Calculated properties

r²SCAN gives RaZrO3 (Pm-3m, no. 221) a formation energy of -3.52 eV/atom.

GGA-PBEsol predicts that Y3Cu4Ge4 (Immm, no. 71) has a formation energy of -0.70 eV/atom.

r²SCAN predicts that Li4BaSn4Te7 (P-3m1, no. 164) has a formation energy of -0.80 eV/atom.

r²SCAN+rVV10 gives SnBi2 (P-3m1, no. 164) a formation energy of 0.07 eV/atom.

BEEF-vdW predicts that Sc3NiC4 (Immm, no. 71) has a formation energy of -0.43 eV/atom.

r²SCAN predicts that Au2Sn (Cmcm, no. 63) has a formation energy of -0.07 eV/atom.

r²SCAN gives Na2CaCdSb2 (Pmc21) a formation energy of -0.69 eV/atom.

optB86b-vdW predicts that InAlO3 (R3m) has a formation energy of -2.44 eV/atom.

r²SCAN+rVV10 predicts that PmTeCl (P4/nmm, no. 129) has a formation energy of -2.21 eV/atom.

r²SCAN gives CsRbF2 (Pmmn, no. 59) a formation energy of -2.85 eV/atom.

r²SCAN gives ScMoCN (P63mc) a formation energy of -1.04 eV/atom.

r²SCAN predicts that Heusler Pd2ZrAl has a formation energy of -0.83 eV/atom.

r²SCAN predicts that Au2Se (Pn-3m, no. 224) has a formation energy of 0.00 eV/atom.

r²SCAN+rVV10 predicts that Zr(SCN)2S (P-1, no. 2) has a formation energy of -0.39 eV/atom.

r²SCAN predicts that ThOsSi (P4/nmm, no. 129) has a formation energy of -0.74 eV/atom.

GGA-PBEsol predicts that GaGe3Si6 (I-4m2, no. 119) has a formation energy of 0.04 eV/atom.